HgCdSiTe4 [I-4]
functional: r²SCAN+rVV10
crystal density: 6.28 g/cm3
energy relative to competing phases: 0 meV/atom
cohesive energy: 2.65 eV/atom

monoclinic Hg3NbOF5 [Cm, No. 8]
functional: vdW-DF3-opt2
crystal density: 6.99 g/cm3
energy relative to competing phases: 13 meV/atom

monoclinic Y3IrI3 [P21/m, No. 11]
functional: r²SCAN+rVV10
crystal density: 6.26 g/cm3
energy relative to competing phases: -19 meV/atom
cohesive energy: 4.88 eV/atom
electronic density of states at the Fermi level N(E_F): 0.40 per eV per atom

Ba2Pd2Si [Fdd2]
functional: r²SCAN
crystal density: 6.61 g/cm3
cohesive energy: 4.07 eV/atom
electronic density of states at the Fermi level N(E_F): 0.103 per eV per atom